DFT results

| Formula | Symmetry | System | Method | Result |
|---|---|---|---|---|
| CO$_2$ | P4$_2$/mnm, no. 136 | starting from the P41212 structure | RPA@r2SCAN | energy relative to the Pbcn structure -12.16 meV/atom |
| alpha-oxygen (O) | - | (100) biaxial strain, ε$_∥$ = -4.5%, ε$_⊥$ = 0 | r2SCAN0 | net moment 1.00 μB/atom |